Computed values

Within vdW-DF2, the (100) surface of Mg2CdZnO4 (I-42m) (9.4 Å film) is found to have an ionization potential of 6.56 eV. Within DFT (PBEsol), the (010) surface of Cd2Zn3Se2Te3 (Cm) (4.3 Å thin film) is found to have an ionization potential of 5.49 eV. Within hybrid DFT (HSE06), the (100) surface of stannite Cu2CdGeS4 (5.5 Å thin film) is found to have an ionization potential of 6.17 eV. The (110) surface of Y2NiF8 (C2/m) (11.0 Å film) was studied in HSEsol, where its ionization potential equals 7.77 eV. A nanosheet of Mo4S5Se2Te was studied in hybrid DFT (HSE06) (remark: doubtful), where its ionization potential equals 5.72 eV. A sheet of Sn2S3Se (C2/m) (2 layers) was studied in TASK, where its ionization potential equals 6.68 eV. Within LDA+SOC, a nanosheet of BSe (P-3m1) (2-layer stack) (remark: doubtful: the cell may not be fully relaxed) is found to have an ionization potential of 5.39 eV. A nanosheet of Sb2OSSe (C2/m) (2-layer stack) was studied in rVV10, where its ionization potential equals 5.27 eV. The (100) surface of cadmium arsenide CdAs2 (Pna21) (10.3 Å thin film) was studied in DFT (PBEsol), where its ionization potential equals 4.64 eV. The (100) surface of KGeNO (Pca21) (11.5 Å film) was studied in DFT (r2SCAN), where its ionization potential equals 4.94 eV. Within DFT (r2SCAN), the (010) surface of In2Ga3As3Sb2 (Cm) (8.5 Å thin film) is found to have an ionization potential of 4.96 eV. Within DFT-LDA, the (001) surface of NaSnF2Cl (P21/m) (7.7 Å film) is found to have an ionization potential of 6.14 eV. Within optB86b-vdW, a S dopant on a Se site (SSe) (3-fold site) in a sheet of Bi2Sb2Se3Te3 (sublattice concentration 1/6) (remark: doubtful) is found to have an ionization potential of 5.58 eV. Within HSE12, the (100) surface of potassium iron silver fluoride KFeAgF6 (C2) (11.8 Å thin film) is found to have an ionization potential of 9.34 eV. Within DFT (PBEsol), the (11-20) surface of lead tin sulfide Pb4SnS5 (R-3m) (4.2 Å thin film) is found to have an ionization potential of 4.68 eV. A thin film exposing the (11-20) face of potassium copper cobalt hydride K2CuCoH6 (film thickness ~11 Å, plane indexed on the ordered lattice, F replacing the outermost H atoms) was studied in HISS, where its ionization potential equals 5.75 eV. Within hybrid DFT (HSE06), the (11-20) surface of rubidium scandium telluride RbScTe2 (R-3m) (8.5 Å thin film) is found to have an ionization potential of 4.73 eV. Within DFT (PBEsol), the (100) surface of cadmium mercury sulfide CdHg2S3 (Cmc21) (12.4 Å thin film) is found to have an ionization potential of 5.71 eV. A nanosheet of Bi3Sb3S4Te5 (P1) (2-layer stack) was studied in DFT-LDA (remark: doubtful), where its ionization potential equals 4.94 eV. The (110) surface of cadmium fluoride CdF2 (P42/mnm) (10.8 Å thin film) was studied in r2SCAN+SOC, where its ionization potential equals 8.19 eV. In experiments on CdF2 (Fm-3m), the ionisation energy is 11.7 eV (photoemission threshold, Ar-sputtered and annealed surface, UPS). The (110) surface of tetragonal AgInSe2 (4.3 Å thin film) was studied in hybrid DFT (HSE06), where its ionization potential equals 6.52 eV. The (11-20) surface of Mg4SeTe3 (R3m) (11.2 Å film) was studied in PBEsol+D3(BJ), where its ionization potential equals 5.77 eV. Within DFT (r2SCAN), S substituting for Se (3-fold site) in a sheet of Bi2Se2Te (25% S) (remark: doubtful) is found to have an ionization potential of 5.67 eV. A nanosheet of GeO (Pca21) (number of layers: 1) was studied in HSEsol, where its ionization potential equals 6.55 eV.